crystal  symmetry  functional  alloy formation enthalpy from the F-43m parent compounds ScN and InN [meV/atom]
ScInN2  P-4m2  PET-MAD-S 1.6 (machine-learned potential)  7.543